Compound  Case  Functional  Result
hydroxylated wurtzite ZnO(10-10), with 3.0 terminal OH, 3.0 bridging OH and 3.0 H2O per nm²  etch step *Zn + *OH + HI(g) → *Zn-I + H2O(g) (HI turning OH into H2O), simulation cell of 1.34 nm²  r²SCAN+rVV10  zero-point correction to the adsorption energy before reaction 0.04 eV; zero-point correction to the reaction energy (from the separated reactants to the separated products) 0.08 eV
Br-terminated Ge(100)-(2×1) (one Br per dimer atom)  etch step H(g) → H (on the site's neighbour Ge), with the surface's Ge-Ge parted (the first reaction of H• near the Ge-Ge back bond of (*Ge)2(*GeBr)GeBr), simulation cell of 1.28 nm²  r²SCAN+rVV10  zero-point correction to the adsorption energy before reaction 0.03 eV; zero-point correction to the reaction energy (from the separated reactants to the product) 0.18 eV
ZnF2(110) with one added ZnF2 unit  ligand transfer F* + TiCl4 → Cl* + TiFCl3, which hands Cl to the added Zn atom (originally bonded to 5 F), surface area of 1.65 nm² per cell  r²SCAN+rVV10  zero-point correction to the adsorption energy before reaction 0.02 eV
hydroxylated α-cristobalite SiO2(101) with 4.9 single silanols per nm²  reaction O-SiMe(OMe)2* + O3 → O-Si(OMe)2(OOOMe)* (oxidant's insertion; following O-H* + SiMe(OMe)3 → O-SiMe(OMe)2* + MeOH; the grafted Si is bonded to one O of the surface), A = 1.63 nm² per surface cell  r²SCAN+rVV10  zero-point correction to the adsorption energy before reaction 0.03 eV
Si(110) with a monolayer of F (one on each outermost Si atom)  etch step F2(g) → F (on the site's own Si and its neighbour Si) + F (on the site's own Si), with the surface's Si-Si (the named bond) parted (the first reaction of F2 near the Si-Si chain bond of (*Si)(*SiF)SiF2; once the site has reacted with 1 F2), simulation cell of 1.25 nm²  r²SCAN+rVV10  zero-point correction to the adsorption energy before reaction 0.01 eV; zero-point correction to the reaction energy (from the separated reactants to the product) 0.09 eV